rhombohedral CdHgAsI (R3m) by GGA-PBE → average volume per atom 35 A^3/atom
GeSi3 (Cm) by HSE06@PBE → calculated E_g (direct) 1.237 eV